First-principles data

Formula & Space group & Case & Theory & Remark & Result \\
\hline
sinoite (disilicon dinitride oxide) & - & interstitial H paired with interstitial H, charge +1, spin 1/2, about C1 symmetry, nucleus: H with 1 H at 1.52 Å, part of the defect and with the most spin & PBEsol on HSE06 geometries & this charge is never the stable one & ¹H Fermi contact coupling 1233 MHz; T(¹H) (A∥ = A$_{iso}$ + 2T) 4.08 MHz; ∫(ρ↑ − ρ↓) dV over the atom's Voronoi cell 0.702 electrons \\
monoclinic hafnium oxide & P2$_{1}$/c, monoclinic & interstitial H paired with Mg on the Hf site, charge 0, spin 1/2, about C1 symmetry, nucleus: H with 1 O at 0.99 Å, 1 Mg at 2.09 Å and 1 Hf at 2.48 Å, part of the defect, 2.93 Å from the atom with the most spin & DFT-HSE06 & this charge is never the stable one & ¹H Fermi contact coupling -0.44 MHz; T(¹H) (A∥ = A$_{iso}$ + 2T) 2.42 MHz; ∫(ρ↑ − ρ↓) dV over the atom's Voronoi cell 0.000 electrons \\
4H-silicon carbide & - & interstitial H paired with N on the C site, 4H polytype, charge +1, spin 1/2, on the quasi-cubic site of C, about Cs symmetry, nucleus: H with 3 Si at 1.92 to 2.00 Å and 3 C at 2.06 to 2.12 Å, part of the defect and with the most spin & r2SCAN on HSE06 geometries & this charge is never the stable one & ¹H Fermi contact coupling 998 MHz; T(¹H) (A∥ = A$_{iso}$ + 2T) 2.79 MHz; ∫(ρ↑ − ρ↓) dV over the atom's Voronoi cell 0.442 electrons \\
aluminum nitride & - & interstitial H paired with a missing Al atom, charge +1, spin 3/2, about Cs symmetry, nucleus: H with 1 N at 1.02 Å, part of the defect, 2.61 Å from the atom with the most spin & PBEsol on HSE06 geometries & a state with opposed spins is lower; the ground state is unsure & ¹H Fermi contact coupling 1.48 MHz; T(¹H) (A∥ = A$_{iso}$ + 2T) 1.82 MHz; ∫(ρ↑ − ρ↓) dV over the atom's Voronoi cell 0.045 electrons \\
monoclinic zirconia & - & interstitial H paired with interstitial F, charge +1, spin 1/2, about C1 symmetry, nucleus: H with 1 O at 0.97 Å and 1 Zr at 2.42 Å, part of the defect, 4.41 Å from the atom with the most spin & PBEsol on HSE06 geometries & - & ¹H Fermi contact coupling 0.23 MHz; T(¹H) (A∥ = A$_{iso}$ + 2T) 0.77 MHz; ∫(ρ↑ − ρ↓) dV over the atom's Voronoi cell 0.000 electrons \\
alpha-alumina & R$\bar{3}$c, rhombohedral & interstitial H paired with interstitial H, charge -1, spin 1/2, about C1 symmetry, nucleus: H with 2 Al at 1.91 to 1.94 Å and 6 O at 2.01 to 2.05 Å, part of the defect and with the most spin & DD-PBE0 on HSE06 geometries & this charge is never the stable one & ¹H Fermi contact coupling 1434 MHz; T(¹H) (A∥ = A$_{iso}$ + 2T) 8.34 MHz; ∫(ρ↑ − ρ↓) dV over the atom's Voronoi cell 0.665 electrons \\
alpha-quartz silica & P3$_{2}$21, trigonal & interstitial H paired with As on the Si site, charge +1, spin 1/2, about C1 symmetry, nucleus: H with 1 O at 0.99 Å, part of the defect, 2.73 Å from the atom with the most spin & DFT-HSE06 & this charge is never the stable one & ¹H Fermi contact coupling 7.54 MHz; T(¹H) (A∥ = A$_{iso}$ + 2T) 9.79 MHz; ∫(ρ↑ − ρ↓) dV over the atom's Voronoi cell 0.015 electrons; s-orbital spin population in the atom's PAW sphere 0.002 electrons; net p-electron spin within the atom's projector augmented-wave sphere 0.002 electrons \\
C & Fd-3m & interstitial H, charge 0, spin 1/2, about D3d symmetry, nucleus: H with 2 C at 1.13 Å, part of the defect, 1.13 Å from the atom with the most spin & PBEsol on HSE06 geometries & - & ¹H Fermi contact coupling -55.0 MHz; T(¹H) (A∥ = A$_{iso}$ + 2T) 68.9 MHz; ∫(ρ↑ − ρ↓) dV over the atom's Voronoi cell 0.115 electrons \\
β-Si3N4 & P63/m & interstitial H next to interstitial H, charge -1, spin 1/2, about Cs symmetry, nucleus: H with 1 H at 0.74 Å, part of the defect, 2.84 Å from the atom with the most spin, mean of 2 alike & r2SCAN on HSE06 geometries & this charge is never the stable one & ¹H Fermi contact coupling -0.74 MHz; T(¹H) (A∥ = A$_{iso}$ + 2T) 2.04 MHz; ∫(ρ↑ − ρ↓) dV over the atom's Voronoi cell 0.000 electrons \\
bixbyite indium oxide & Ia$\bar{3}$, cubic & interstitial H paired with Zn on the In site, charge +1, spin 1/2, on the In site with 6 O at a mean 2.19 Å, about C1 symmetry, nucleus: H with 1 O at 0.98 Å, part of the defect, 5.14 Å from the atom with the most spin & DD-PBE0 on HSE06 geometries & - & ¹H Fermi contact coupling -0.08 MHz; T(¹H) (A∥ = A$_{iso}$ + 2T) 0.54 MHz; ∫(ρ↑ − ρ↓) dV over the atom's Voronoi cell 0.000 electrons \\
h-boron nitride & P6$_{3}$/mmc, hexagonal & interstitial H paired with interstitial H, at the measured lattice, charge -1, spin 1/2, about C2h symmetry, nucleus: H with 1 H at 0.97 Å and 1 B at 1.41 Å, part of the defect and with the most spin, mean of 2 alike & DD-PBE0 on HSE06 geometries & this charge is never the stable one & ¹H Fermi contact coupling 300 MHz; T(¹H) (A∥ = A$_{iso}$ + 2T) 20.3 MHz; ∫(ρ↑ − ρ↓) dV over the atom's Voronoi cell 0.207 electrons \\
hexagonal lanthanum oxide & P$\bar{3}$m1, trigonal & interstitial H, charge 0, spin 1/2, about D3d symmetry, nucleus: H with 6 O at 2.47 Å and 6 La at 2.74 to 2.75 Å, part of the defect and with the most spin & DD-PBE0 on HSE06 geometries & this charge is never the stable one & ¹H Fermi contact coupling 1145 MHz; T(¹H) (A∥ = A$_{iso}$ + 2T) 2.40 MHz; ∫(ρ↑ − ρ↓) dV over the atom's Voronoi cell 0.646 electrons \\
silicon & - & interstitial H paired with Pd on a lattice site, charge 0, spin 1/2, about C1 symmetry, nucleus: H with 1 Pd at 1.66 Å and 1 Si at 1.70 Å, part of the defect, 2.57 Å from the atom with the most spin & DD-PBE0 on HSE06 geometries & - & ¹H Fermi contact coupling -13.1 MHz; T(¹H) (A∥ = A$_{iso}$ + 2T) -2.68 MHz; ∫(ρ↑ − ρ↓) dV over the atom's Voronoi cell 0.023 electrons \\